Computed values

bare AlN(10-10), surface Al atom (bonded to 3 N, and to Cl of the adsorbate; level with the adsorbate-free surface's top heavy atom; Al-N 1.78 to 1.90 Å, Al-adsorbate Cl 2.35 Å; one of 2 alike) beside intact adsorbed ZrCl4, coverage 1.08 per nm² | r2SCAN on r2SCAN+rVV10 geometries | Bader charge of Al (ground state): 2.39 e | Bader charge of Al (with the core hole, counting its charge): 2.61 e
bare Ru(0001), reaction [C4H9S]* + Ta(NMe2)5 → NMe2* + [C4H9S]Ta(NMe2)4 (Ta(NMe2)5 = pentakis(dimethylamido)tantalum) at a full inhibitor layer of butanethiol (bound by BuSH → C4H9S* + ½ H2; 5.7 per nm²), less one molecule per cell,, 1.57 nm² cell, gas at 10 Pa | transition-state theory on optB88-vdW//r2SCAN+rVV10 (remark: not checked against measurements; a structure isn't fully relaxed; an inhibitor lifts off the surface, over an unknown barrier; from a constrained structure, not a true saddle; the final products' energy is unknown; with estimated vibrations) | log10 of the net rate per site in s⁻¹, ignoring competing reactions (150 °C): -67.0 | log10 of the net rate per site in s⁻¹, ignoring competing reactions (250 °C): -55.5 | log10 of the net rate per site in s⁻¹, ignoring competing reactions (350 °C): -47.7